Computed values

Within RPBE at r²SCAN's lattice, a N-on-Al antisite in AlN (Cs-symmetric defect, net charge +1) is found to have an average distance between the defect N atom and 3 neighboring N atoms of 1.506 Å.